Li2Al2SeSCl4 (P2) by r2SCAN+rVV10 -> calculated least direct gap 4.81 eV
Pb2MoO5 (C2/m) by HSE06 -> calculated least direct gap 4.07 eV
ZnCa$_2$As$_2$ (Cmc2$_1$, no. 36) by HSE06 -> calculated least direct gap 1.62 eV, density 4.09 g/cm³, energy above competing phases -76 meV/atom
BaCN2 (I4/mcm) by r2SCAN+rVV10 -> calculated least direct gap 3.17 eV
sodium metatantalate (Cmcm, no. 63) by r2SCAN+rVV10 -> calculated least direct gap 3.72 eV; vs expt.: NaTaO3 (perovskite, Pnma): band gap 4.0 eV (powder, solid-state synthesis at 850 °C)
BiLi$_2$Cs (R$\bar{3}$m, no. 166) by HSE06 -> calculated least direct gap 0.74 eV
palladium(IV) fluoride (Fdd2, no. 43) by r2SCAN -> calculated least direct gap 1.31 eV
IrP$_3$H$_6$ (R32, no. 155) by HSE06 -> calculated least direct gap 3.89 eV